SnGe2Si3N8 (R-3m) by PBEsol => hole conductivity effective mass (directional harmonic mean) 1.142 m_e, Voigt–Reuss–Hill shear modulus 182.9 GPa, E_VRH 439.9 GPa, C11 522.7 GPa, C12 128.5 GPa
Ni3In2Bi (No. 187) by PBEsol => Voigt–Reuss–Hill shear modulus 47.34 GPa, E_VRH 124.7 GPa, C11 179.7 GPa, C12 96.60 GPa, C13 66.89 GPa, C33 205.2 GPa
V3C2Si (No. 194) by PET-MAD-S 1.6 (machine-learned potential) => Voigt–Reuss–Hill shear modulus 140.1 GPa, E_VRH 344.8 GPa, C11 379.4 GPa, C12 110.1 GPa, C13 135.6 GPa, C33 401.2 GPa
Mg3Zn3S2Se2Te2 (No. 1) by r2SCAN => crystal density 4.088 g/cc, average nearest-neighbour interatomic distance 2.453 Å, a-axis lattice constant 7.143 Å, b 7.143 Å, unit-cell parameter c 7.236 Å, avg. distance from Zn to its 4 NNs 2.484 Å